First-principles data

We ran r2SCAN+rVV10//rev-vdW-DF2 on splitting of chemisorbed Rh(PF₃) into a rhodium adatom and adsorbed PF₃ on Rh(211) (remark: this method puts whole depositions too far uphill; the slab's lower magnetic state isn't used) and found that its reaction energy (each species adsorbed separately) is -0.09 eV.